{"formula": "CsAgAlF6", "sg": "C2", "xc": "r2SCAN+rVV10", "formation energy [eV/atom]": -2.81}
{"formula": "CaIrGe3", "sg": "I4mm", "xc": "DFT-LDA", "formation energy [eV/atom]": -0.57}
{"formula": "InGa3Sb4", "sg": "R3m", "xc": "HSE06 hybrid DFT", "formation energy [eV/atom]": -0.23}
{"formula": "ZrWN2", "sg": "P-6", "xc": "WC", "remark": "doubtful: it includes the strain energy of another functional's geometry", "formation energy [eV/atom]": -1.38}